Calculated properties

Task: estimate the r2SCAN+rVV10 result for CuGa₃As₂Te₂ (001) in P4̄m2, tetragonal.
Answer: valence band maximum below the vacuum level 5.4 eV

Q: What does QSGW give for Na₂ZrSe₃ in C2/m, monoclinic?
A: The smallest direct gap from quasiparticle self-consistent GW is 3.09 eV.

Q: What does DFT-r2SCAN give for Ni₃Cd₂In in P6/mmm, hexagonal?
A: The intrinsic (phonon-limited) resistivity along the easy transport direction at 300 K is 7.40 μΩ-cm.

Task: estimate the DFT-r2SCAN result for Sc₄NiGe₈ in Pmm2, orthorhombic.
Answer: heat of formation -0.6 eV atom⁻¹